Calculated properties

Task: estimate the HSE06-D3(BJ) on r²SCAN+rVV10 geometries result for one HF molecule on free-standing graphene with a trivacancy (remark: r2SCAN+rVV10 missed its lab check on the few such cases measured; the molecule can also react with the sheet).
Answer: ΔE_ads in the physisorption well (negative when bound) -0.191 eV

Task: estimate the r²SCAN+rVV10 result for the etch step *AlF + HF(g) → *AlF-F + H (on 1 O), where F is shared with Al and Al (HF splitting its H-F bond) on fluorinated α-Al2O3(1-102), with 8.2 terminal F and 8.2 bridging F per nm² (at a site with one Al that starts bonded to O at 1.83, O at 1.85, O at 1.88, O at 1.94, O at 2.00 and F at 1.93 Å, 1.22 nm² cell) (remark: not checked against measurements; other bonds change too; the surface is metastable, as it has a lower form).
Answer: reaction energy ΔE_r (product relative to isolated reactants) 0.40 eV

Task: estimate the r²SCAN+rVV10 result for the band of the rock of CH3 bonded to N (the 3rd highest in wavenumber of 3 such; 3 modes per cell) at the reacting site after the step O-Mo(NMe2)3* → O-MoH(NMe2)2* + MeN=CH2 (earlier: Mo(NMe2)4 binds at O-H and loses NMe2 as HNMe2) on hydroxylated α-cristobalite SiO₂(101) (single silanols, 4.9 OH/nm²) (A_cell = 1.6 nm²) (remark: not checked against measurements; the product may have lower forms).
Answer: infrared intensity I_⊥ (per cell, field perpendicular to the surface plane) 7.6 km/mol

Task: estimate the LC-ωPBE-D3(BJ)/SMD//B3LYP-D4 result for the breaking of the Y-O bond in a cluster model of Y₂O₃, YF₂(H₂O)-OY(OH)₂(H₂O), by aqueous H₂O₂ along a pathway that preserves the latter's O-O bond (3 extra explicit H2O, [etchant] = 1 M, incoming ligand coordinates to the metal first) (remark: this method missed its lab check; in ωB97M-V/SMD it lies below a neighboring minimum, so is no barrier from that side; includes the metal's uptake of water; the metal may hold too few waters; forms with a further bridge, which can be much lower, were left out).
Answer: relative free energy of the second transition structure (H transfer) at 25 °C, with the sum of the isolated reactants set to zero -76.1 kJ/mol and Gibbs energy ΔG of transition state 3 (hydrogen transfer step) with respect to infinitely separated reactants at 25 °C -85.7 kJ/mol

Q: What does PBEsol on r²SCAN geometries give for a Mg dopant on a Zr site in ZrB₂ (zirconium diboride) (space group P6/mmm, hexagonal) (Δμ_i ≤ 0 and vacancy E_f ≥ 0 as the only bounds on the rich limits, no limits from other compounds) (remark: not checked against measurements; may not be converged with the cell's size)?
A: The Mg impurity formation energy in the Zr-rich limit, referenced to bulk Mg is 2.95 eV and the Mg impurity formation energy in the B-rich limit, referenced to bulk Mg is -0.29 eV.

Task: estimate the DFT-HSE06 result for an As dopant on a Zn site in zinc blende ZnS.
Answer: photoluminescence linewidth at 300 K for recombination of a valence-band hole with the defect in charge state 0 0.51 eV

Task: estimate the B3LYP-D4/C-PCM result for the first transition state in the aqueous cleavage of the Ge-O bond of Ge(GeH3)(OH)2-OGeH3 (a cluster model of germanium's native oxide) by HF2⁻ (3 further explicit waters, etchant at 1 mol/L, associative path; at this point: Ge-F forms).
Answer: d(Ge–O) for the bond to the leaving group 1.839 Å, imaginary frequency magnitude 57 cm^-1, internuclear distance of the nascent Ge–F bond 2.556 Å and angle between the incoming and leaving groups at the reaction center 170 deg

Q: What does binary-encounter-Bethe (BEB) theory on Hartree-Fock orbitals with an ωB97M-V threshold give for gaseous TiCl3(hmds) (name: (bis(trimethylsilyl)amido)trichlorotitanium) (remark: not checked against measurements)?
A: The Maxwell-averaged electron ionisation rate coefficient ⟨σv⟩ at T_e = 2 eV is 4.8e-16 m³/s, the Maxwell-averaged electron ionisation rate coefficient ⟨σv⟩ at T_e = 3 eV is 5e-15 m³/s, the Maxwell-averaged electron ionisation rate coefficient ⟨σv⟩ at T_e = 5 eV is 3.9e-14 m³/s and the Maxwell-averaged electron ionisation rate coefficient ⟨σv⟩ at T_e = 10 eV is 2.3e-13 m³/s.